FeAlF5 in Immm, gap: HSE06, wavelength: 589, thickness: 500 by r²SCAN+U with independent particles and HSE06's gap, where absorption reaches 1 per μm (remark: 2.50 eV above the gap) => photon energy at which the absorption coefficient reaches 1 μm⁻¹ 7.14 eV
C7H2N2S2F3 in P-1, gap: HSE06, wavelength: 589, thickness: 500 by r²SCAN with independent particles and HSE06's gap, where absorption reaches 1 per μm (remark: by direct transitions alone, 0.02 eV above the indirect gap) => photon energy at which the absorption coefficient reaches 1 μm⁻¹ 1.92 eV
KCuHfS3 in Cmcm, gap: HSE06, wavelength: 589, thickness: 500 by r²SCAN with independent particles and HSE06's gap, where absorption reaches 1 per μm (remark: by direct transitions alone, 0.07 eV above the indirect gap) => photon energy at which the absorption coefficient reaches 1 μm⁻¹ 1.71 eV
huanzalaite (MgWO4), gap: HSE06, wavelength: 589, thickness: 500 by r²SCAN+U with independent particles and HSE06's gap, where absorption reaches 1 per μm (remark: by direct transitions alone, 0.07 eV above the indirect gap) => photon energy at which the absorption coefficient reaches 1 μm⁻¹ 4.93 eV
Ba3SiO5 in I4/mcm, gap: HSE06, wavelength: 589, thickness: 500 by r²SCAN with independent particles and HSE06's gap, where absorption reaches 1 per μm (remark: 0.51 eV above the gap) => photon energy at which the absorption coefficient reaches 1 μm⁻¹ 5.55 eV
Na3BiO4 in P2/c, gap: HSE06, wavelength: 589, thickness: 500 by r²SCAN with independent particles and HSE06's gap, where absorption reaches 1 per μm (remark: by direct transitions alone, 0.32 eV above the indirect gap) => photon energy at which the absorption coefficient reaches 1 μm⁻¹ 2.90 eV
Mg3WN4 in Pmn2_1, gap: G0W0, wavelength: 589, thickness: 500 by r²SCAN with independent particles and G0W0's gap, where absorption reaches 1 per μm (remark: by direct transitions alone, 0.22 eV above the indirect gap) => photon energy at which the absorption coefficient reaches 1 μm⁻¹ 5.48 eV
Ga2GeSe in I-42d, gap: HSE06, wavelength: 589, thickness: 500 by r²SCAN+rVV10 with independent particles and HSE06's gap, where absorption reaches 1 per μm => photon energy at which the absorption coefficient reaches 1 μm⁻¹ 1.33 eV